Simulation summary

## Ni₃P [P4₂/n, tetragonal]
r2SCAN results
electrons per atom (filled shells, Ni 3d): 8.9
band centre from the Fermi level (filled shells, Ni 3d): -2.17 eV
electrons per atom (filled shells, P 3p): 3.8
band centre from the Fermi level (filled shells, P 3p): -6.14 eV